Simulation summary

HSE06 predicts that Fr2Li2Hg2Te3Se (space group C2) (remark: doubtful: it includes the strain energy of another functional's geometry) has an energy of mixing from FrLiHgSe2 and FrLiHgTe2 in the I-4m2 structure of 5.355 meV/atom.